Relaxed structures from a DFT study of the etch step *PtCl2 + *Cl → PtCl3(g) (the Pt is an adatom, and takes Cl from the terrace) on Pt(111) with 0.9 Cl per nm² on its terrace

They can include metastable forms and reference structures, such as a clean host or a free molecule. Learned potentials proposed many of the starting structures, and made any amorphous part.

A molecule (3 Cl and 1 Pt atoms, net moment 1 μB), relaxed in r2SCAN+rVV10:
4
pbc="F F F"
Pt 0.166 0.018 -0.152
Cl 1.776 -1.31 0.528
Cl -0.542 1.403 -1.702
Cl -1.4 -0.112 1.327
